First-principles data

ZrSi4C5 (P3m1) by PET-MAD-S 1.6 (machine-learned potential) → min. optical phonon freq. at Γ (imag. as negative) 58.04 cm-1
Mg3ZnO4 (Pm-3m) by DFT (PBEsol) → min. optical phonon freq. at Γ (imag. as negative) 182.2 cm-1, orientationally averaged electronic relative permittivity εr,∞ 3.713
TiMoCN (P3m1) by PET-OMAD-S (machine-learned potential) → min. optical phonon freq. at Γ (imag. as negative) 115.9 cm-1
InSnTe2 (P4/mmm) by vdW-DF-cx → min. optical phonon freq. at Γ (imag. as negative) 37.35 cm-1
AlN (P63/mmc), +1.5% axial strain in the [11-20] direction by DFT (PBE) → min. optical phonon freq. at Γ (imag. as negative) 154.6 cm-1
CdHgSeTe (R3m) by DFT (PBE) → min. optical phonon freq. at Γ (imag. as negative) 25.66 cm-1
ThGa2 (P6/mmm), +1.5% biaxial strain in (0001), no Poisson relaxation by PET-OMat-S (machine-learned potential) → min. optical phonon freq. at Γ (imag. as negative) 37.18 cm-1
wurtzite MgTe, +2.4% axial strain in the [0001] direction by PBE+D3 → min. optical phonon freq. at Γ (imag. as negative) 37.27 cm-1, orientationally averaged electronic relative permittivity εr,∞ 5.497, polarization-averaged long-wavelength refractive index 2.345, refractive index difference ne − no 0.030